Simulation summary

Within PET-MAD-S 1.6+D3(BJ) (machine-learned potential), a freestanding sheet of SnSi3S4Se4 (remark: doubtful: the cell and its end members may not have kept one structure) is found to have a mixing energy relative to isostructural SiSSe and SnSSe sheets of 48.42 meV atom⁻¹.